{"formula": "O adatom on the mixed Al/Ru-terminated RuAl(110) surface", "case": "O areal density 1.3 nm⁻², minimum-energy site", "xc": "RPBE on rescaled rev-vdW-DF2 geometries", "remark": "the same calculation in rev-vdW-DF2 missed its lab check on pure metals", "adsorption energy (O taken from gaseous H2O minus H2, negative if exothermic) [eV]": -0.41}
{"formula": "bare Si(111)-(2×2) surface with adatoms", "case": "reaction GaCH3(g) → GaCH3* (adsorption of a growth species), cell cross-section 1.54 nm² parallel to the surface", "xc": "HSE06-D3(BJ)//r²SCAN+rVV10", "remark": "not checked against measurements; includes a rearrangement of the surface", "adsorption energy (negative if bound) [eV]": -2.50}
{"formula": "one HF molecule on free-standing graphene with a six-atom hole (one ring)", "xc": "r²SCAN+rVV10", "remark": "r2SCAN+rVV10 missed its lab check on the few such cases measured; the molecule can also react with the sheet", "adsorption energy (in its physisorption well, negative if bound) [eV]": -0.240}
{"formula": "one Ne atom on free-standing monolayer 1H-MoS2 with a vacancy of one Mo and three of its S neighbours (cut from the upper face)", "xc": "HSE06-D3(BJ) on r²SCAN+rVV10 geometries", "remark": "r2SCAN+rVV10 missed its lab check on the few such cases measured; the defect has reconstructed, with an atom moved to another site", "adsorption energy (in its physisorption well on the upper side, negative if bound) [eV]": -0.071, "adsorption energy (in its physisorption well on the way out below, negative if bound) [eV]": -0.069}
{"formula": "clean InP(001)-2×4 with mixed dimers", "case": "reaction Sb2(g) → Sb2* (adsorption of a growth species), calculated in a cell of 2.77 square nanometers", "xc": "RPBE//r²SCAN+rVV10", "remark": "not checked against measurements; a bond of the slab itself opens", "adsorption energy (negative if bound) [eV]": -2.35}
{"formula": "(2×2) reconstruction of clean InAs(111)B", "case": "reaction GaCl(g) → GaCl* (adsorption of a growth species), cell cross-section 1.92 nm² parallel to the surface", "xc": "HSE06-D3(BJ)//r²SCAN+rVV10", "remark": "not checked against measurements; a bond of the slab itself opens", "adsorption energy (negative if bound) [eV]": -1.07}
{"formula": "one N2 molecule on free-standing monolayer h-BN with a triangular 16-atom hole (ten B and six N) whose 12 rim atoms are replaced by O", "case": "the relaxed defect's two sides differ, and one is called the upper", "xc": "HSE06-D3(BJ) on r²SCAN+rVV10 geometries", "remark": "r2SCAN+rVV10 missed its lab check on the few such cases measured", "adsorption energy (in its physisorption well on the way in from above, negative if bound) [eV]": -0.115}
{"formula": "S adsorbed on Nb(110)", "case": "S areal density 1.6 nm⁻², minimum-energy site", "xc": "BEEF-vdW on rescaled rev-vdW-DF2 geometries", "remark": "the same calculation in rev-vdW-DF2 missed its lab check on pure metals", "adsorption energy (S taken from gaseous H2S minus H2, negative if exothermic) [eV]": -3.21}
{"formula": "clean InN(10-10)", "case": "reaction InCH3(g) → InCH3* (adsorption of a growth species), 1.61 nm² cell", "xc": "rev-vdW-DF2//r²SCAN+rVV10", "remark": "not checked against measurements", "adsorption energy (negative if bound) [eV]": -2.28}
{"formula": "Cl adsorbed on Cu(100)", "case": "Cl areal density 1.7 nm⁻², minimum-energy site", "xc": "BEEF-vdW on rescaled rev-vdW-DF2 geometries", "remark": "the same calculation in rev-vdW-DF2 missed its lab check on pure metals", "adsorption energy (Cl taken from gaseous HCl minus ½ H2, negative if exothermic) [eV]": -1.08}
{"formula": "one N2 molecule on free-standing monolayer 1H-WS2 with a through-sheet S divacancy formed by the nearest top and bottom S vacancies", "xc": "HSE06-D3(BJ) on r²SCAN+rVV10 geometries", "remark": "r2SCAN+rVV10 missed its lab check on the few such cases measured; the molecule can also react with the sheet", "adsorption energy (in its physisorption well, negative if bound) [eV]": -0.206}
{"formula": "B adsorbed on Ir(100)", "case": "B areal density 1.7 nm⁻², minimum-energy site", "xc": "rev-vdW-DF2", "remark": "this method missed its lab check on pure metals; the real surface reconstructs, unlike this one", "adsorption energy (B taken from gaseous BH3 minus 3/2 H2, negative if exothermic) [eV]": -2.47}
{"formula": "atomic P on the Si/Ti-terminated C54-TiSi2(131) surface", "case": "axes chosen so that a < b < c, 1.4 phosphorus atoms per square nanometre, energetically most favourable site", "xc": "RPBE on rescaled rev-vdW-DF2 geometries", "remark": "the same calculation in rev-vdW-DF2 missed its lab check on pure metals", "adsorption energy (P taken from gaseous PH3 minus 3/2 H2, negative if exothermic) [eV]": -1.36}
{"formula": "S adsorbate on a stepped Rh(211) slab", "case": "S areal density 1.4 nm⁻², minimum-energy site", "xc": "rev-vdW-DF2", "remark": "this method missed its lab check on pure metals", "adsorption energy (S taken from gaseous H2S minus H2, negative if exothermic) [eV]": -2.68}
{"formula": "Cl adsorbed on Ru(10-11)", "case": "Cl areal density 1.5 nm⁻², minimum-energy site", "xc": "r²SCAN+rVV10 on rescaled rev-vdW-DF2 geometries", "remark": "the same calculation in rev-vdW-DF2 missed its lab check on pure metals", "adsorption energy (Cl taken from gaseous HCl minus ½ H2, negative if exothermic) [eV]": -1.99}
{"formula": "N adatom on the mixed Co/Si-terminated CoSi(100) surface", "case": "N areal density 1.3 nm⁻², minimum-energy site", "xc": "BEEF-vdW on rescaled rev-vdW-DF2 geometries", "remark": "the same calculation in rev-vdW-DF2 missed its lab check on pure metals; the clean slab may be magnetic", "adsorption energy (N taken from gaseous NH3 minus 3/2 H2, negative if exothermic) [eV]": 0.89}